| Crystal | Symmetry | System | Method | Calculated bandgap [eV] |
|---|---|---|---|---|
| CsAgO | I4/mmm | - | HSE06 | 2.73 |
| TiTaNbC₃ | I4mm | -0.5% [110] uniaxial strain | PBE | 0.00 |